DFT results

At the r²SCAN + transition-state theory level, amorphous InGaZnO₄ with an O vacancy (168-atom cell, configuration 5) (remark: a learned potential made the glass; not checked against measurements; corrected for the glass's own relaxation) shows a log10 of the defect's diffusivity in cm²/s (at 100 °C, Fermi level at the conduction band minimum, with trapping at charge 0) of -17.8, a log10 of the defect's diffusivity in cm²/s (at 200 °C, Fermi level at the conduction band minimum, with trapping at charge 0) of -14.4, a log10 of the defect's diffusivity in cm²/s (at 300 °C, Fermi level at the conduction band minimum, with trapping at charge 0) of -12.1 and a log10 of the defect's diffusivity in cm²/s (at 400 °C, Fermi level at the conduction band minimum, with trapping at charge 0) of -10.5.
At the HSE06 + transition-state theory with r²SCAN prefactors level, O-site vacancy in 3:1 In:Ga amorphous oxide (cation atomic ratio) (180-atom cell, configuration 5) (remark: a learned potential made the glass; not checked against measurements; corrected for the glass's own relaxation) shows a log10 of the defect's diffusivity in cm²/s (charge +2, at 100 °C) of -21.8, a log10 of the defect's diffusivity in cm²/s (charge +2, at 200 °C) of -17.4, a log10 of the defect's diffusivity in cm²/s (charge +2, at 300 °C) of -14.5 and a log10 of the defect's diffusivity in cm²/s (charge +2, at 400 °C) of -12.5.
According to HISS + transition-state theory with r²SCAN prefactors, H interstitial in amorphous In-Zn-O (In:Zn = 5:1) (174-atom cell, configuration 4) (remark: a learned potential made the glass; the activation energy is too high, to judge by measurements) has a log10 of the defect's diffusivity in cm²/s (charge +1, at 100 °C) of -21.8, a log10 of the defect's diffusivity in cm²/s (charge +1, at 200 °C) of -17.3, a log10 of the defect's diffusivity in cm²/s (charge +1, at 300 °C) of -14.4 and a log10 of the defect's diffusivity in cm²/s (charge +1, at 400 °C) of -12.4.
At the r²SCAN + transition-state theory level, interstitial H in amorphous Ga-Zn oxide (Ga:Zn = 1:1) (162-atom sample no. 2) (remark: a learned potential made the glass; the activation energy is too high, to judge by measurements) shows a log10 of the defect's diffusivity in cm²/s (at 100 °C, Fermi level at the conduction band minimum, with trapping at charge -1) of -16.1, a log10 of the defect's diffusivity in cm²/s (at 200 °C, Fermi level at the conduction band minimum, with trapping at charge -1) of -12.9, a log10 of the defect's diffusivity in cm²/s (at 300 °C, Fermi level at the conduction band minimum, with trapping at charge -1) of -10.9 and a log10 of the defect's diffusivity in cm²/s (at 400 °C, Fermi level at the conduction band minimum, with trapping at charge -1) of -9.5.
At the HISS + transition-state theory with r²SCAN prefactors level, H_i in a-In-Ga-Zn-O (In:Ga:Zn = 1:2:1) (171-atom cell, configuration 4) (remark: a learned potential made the glass; the activation energy is too high, to judge by measurements) shows a log10 of the defect's diffusivity in cm²/s (charge +1, at 100 °C) of -18.8, a log10 of the defect's diffusivity in cm²/s (charge +1, at 200 °C) of -15.2, a log10 of the defect's diffusivity in cm²/s (charge +1, at 300 °C) of -12.8 and a log10 of the defect's diffusivity in cm²/s (charge +1, at 400 °C) of -11.2.
At the DD-PBE0 + transition-state theory with r²SCAN prefactors level, H_i in a-In-Ga-Zn-O (In:Ga:Zn = 3:2:1) (174-atom cell, configuration 8) (remark: a learned potential made the glass; the activation energy is too high, to judge by measurements) shows a log10 of the defect's diffusivity in cm²/s (charge +1, at 100 °C) of -15.7, a log10 of the defect's diffusivity in cm²/s (charge +1, at 200 °C) of -12.8, a log10 of the defect's diffusivity in cm²/s (charge +1, at 300 °C) of -10.9 and a log10 of the defect's diffusivity in cm²/s (charge +1, at 400 °C) of -9.6.
At the HSE06 (relaxed in HSE06) + transition-state theory with r²SCAN prefactors level, interstitial H in amorphous In-Ga-Zn oxide (In:Ga:Zn = 1:4:1) (174-atom sample no. 2) (remark: a learned potential made the glass; the activation energy is too high, to judge by measurements) shows a log10 of the defect's diffusivity in cm²/s (charge +1, at 100 °C) of -19.8, a log10 of the defect's diffusivity in cm²/s (charge +1, at 200 °C) of -16.0, a log10 of the defect's diffusivity in cm²/s (charge +1, at 300 °C) of -13.5 and a log10 of the defect's diffusivity in cm²/s (charge +1, at 400 °C) of -11.8.
According to HISS + transition-state theory with r²SCAN prefactors, H interstitial in amorphous Ga-Zn-O (Ga:Zn = 1:5) (150-atom cell, configuration 5) (remark: a learned potential made the glass; the activation energy is too high, to judge by measurements) has a log10 of the defect's diffusivity in cm²/s (charge +1, at 100 °C) of -18.8, a log10 of the defect's diffusivity in cm²/s (charge +1, at 200 °C) of -14.8, a log10 of the defect's diffusivity in cm²/s (charge +1, at 300 °C) of -12.3 and a log10 of the defect's diffusivity in cm²/s (charge +1, at 400 °C) of -10.5.
At the DD-PBE0 + transition-state theory with r²SCAN prefactors level, O-site vacancy in 1:5 In:Ga amorphous oxide (cation atomic ratio) (180-atom cell, configuration 3) (remark: a learned potential made the glass; not checked against measurements; corrected for the glass's own relaxation) shows a log10 of the defect's diffusivity in cm²/s (at 100 °C, Fermi level at the conduction band minimum, with trapping at charge 0) of -37.0, a log10 of the defect's diffusivity in cm²/s (at 200 °C, Fermi level at the conduction band minimum, with trapping at charge 0) of -29.5, a log10 of the defect's diffusivity in cm²/s (at 300 °C, Fermi level at the conduction band minimum, with trapping at charge 0) of -24.6 and a log10 of the defect's diffusivity in cm²/s (at 400 °C, Fermi level at the conduction band minimum, with trapping at charge 0) of -21.1.
At the HISS + transition-state theory with r²SCAN prefactors level, O-site vacancy in 1:2 In:Zn amorphous oxide (cation atomic ratio) (156-atom cell, configuration 3) (remark: a learned potential made the glass; not checked against measurements) shows a log10 of the defect's diffusivity in cm²/s (at 100 °C, Fermi level at the conduction band minimum, with trapping at charge 0) of -23.6, a log10 of the defect's diffusivity in cm²/s (at 200 °C, Fermi level at the conduction band minimum, with trapping at charge 0) of -18.6, a log10 of the defect's diffusivity in cm²/s (at 300 °C, Fermi level at the conduction band minimum, with trapping at charge 0) of -15.4 and a log10 of the defect's diffusivity in cm²/s (at 400 °C, Fermi level at the conduction band minimum, with trapping at charge 0) of -13.1.
At the HSE06 (relaxed in HSE06) + transition-state theory with r²SCAN prefactors level, O-vacancy defect in a-In-Ga-Zn-O of metal composition In:Ga:Zn = 4:1:1 (atomic) (174-atom cell, configuration 1) (remark: a learned potential made the glass; not checked against measurements) shows a log10 of the defect's diffusivity in cm²/s (charge +2, at 100 °C) of -18.5, a log10 of the defect's diffusivity in cm²/s (charge +2, at 200 °C) of -14.9, a log10 of the defect's diffusivity in cm²/s (charge +2, at 300 °C) of -12.6 and a log10 of the defect's diffusivity in cm²/s (charge +2, at 400 °C) of -11.0.
According to DD-PBE0 + transition-state theory with r²SCAN prefactors, O-vacancy defect in a-In-Ga-Zn-O of metal composition In:Ga:Zn = 4:2:3 (atomic) (168-atom cell, configuration 6) (remark: a learned potential made the glass; not checked against measurements; corrected for the glass's own relaxation) has a log10 of the defect's diffusivity in cm²/s (charge +2, at 100 °C) of -17.6, a log10 of the defect's diffusivity in cm²/s (charge +2, at 200 °C) of -13.9, a log10 of the defect's diffusivity in cm²/s (charge +2, at 300 °C) of -11.6 and a log10 of the defect's diffusivity in cm²/s (charge +2, at 400 °C) of -10.1.
According to HSE06 + transition-state theory with r²SCAN prefactors, interstitial H in amorphous Ga-Zn oxide (Ga:Zn = 5:1) (174-atom sample no. 6) (remark: a learned potential made the glass; the activation energy is too high, to judge by measurements) has a log10 of the defect's diffusivity in cm²/s (at 100 °C, Fermi level at the conduction band minimum, with trapping at charge -1) of -25.3, a log10 of the defect's diffusivity in cm²/s (at 200 °C, Fermi level at the conduction band minimum, with trapping at charge -1) of -20.0, a log10 of the defect's diffusivity in cm²/s (at 300 °C, Fermi level at the conduction band minimum, with trapping at charge -1) of -16.5 and a log10 of the defect's diffusivity in cm²/s (at 400 °C, Fermi level at the conduction band minimum, with trapping at charge -1) of -14.0.
At the HSE06 (relaxed in HSE06) + transition-state theory with r²SCAN prefactors level, H_i in a-In-Ga-Zn-O (In:Ga:Zn = 1:3:6) (154-atom cell, configuration 1) (remark: a learned potential made the glass; the activation energy is too high, to judge by measurements) shows a log10 of the defect's diffusivity in cm²/s (charge +1, at 100 °C) of -17.4, a log10 of the defect's diffusivity in cm²/s (charge +1, at 200 °C) of -14.0, a log10 of the defect's diffusivity in cm²/s (charge +1, at 300 °C) of -11.8 and a log10 of the defect's diffusivity in cm²/s (charge +1, at 400 °C) of -10.3.
At the DD-PBE0 + transition-state theory with r²SCAN prefactors level, H interstitial in amorphous In-Ga-O (In:Ga = 2:1) (180-atom cell, configuration 4) (remark: a learned potential made the glass; the activation energy is too high, to judge by measurements) shows a log10 of the defect's diffusivity in cm²/s (charge +1, at 100 °C) of -18.1, a log10 of the defect's diffusivity in cm²/s (charge +1, at 200 °C) of -14.7, a log10 of the defect's diffusivity in cm²/s (charge +1, at 300 °C) of -12.5 and a log10 of the defect's diffusivity in cm²/s (charge +1, at 400 °C) of -10.9.
According to HISS + transition-state theory with r²SCAN prefactors, O-site vacancy in 1:1 In:Ga amorphous oxide (cation atomic ratio) (180-atom cell, configuration 4) (remark: a learned potential made the glass; not checked against measurements; corrected for the glass's own relaxation) has a log10 of the defect's diffusivity in cm²/s (at 100 °C, Fermi level at the conduction band minimum, with trapping at charge 0) of -33.8, a log10 of the defect's diffusivity in cm²/s (at 200 °C, Fermi level at the conduction band minimum, with trapping at charge 0) of -26.4, a log10 of the defect's diffusivity in cm²/s (at 300 °C, Fermi level at the conduction band minimum, with trapping at charge 0) of -21.6 and a log10 of the defect's diffusivity in cm²/s (at 400 °C, Fermi level at the conduction band minimum, with trapping at charge 0) of -18.3.